When trigonal MnIr3Al2 (P-3m1) (spins parallel) is calculated with r2SCAN meta-GGA, the computed bandgap energy is 0.00 eV.
We ran HSE06 hybrid DFT on In5Ga3Se8 (Pm) and found that its computed bandgap energy is 1.15 eV.
When ScZn3AlO6 (R3m) is calculated with rVV10, the computed bandgap energy is 1.97 eV.
When monoclinic Ti3Pt2NiSi3 (Cm) is calculated with DD-RSH-CAM, the computed bandgap energy is 1.11 eV.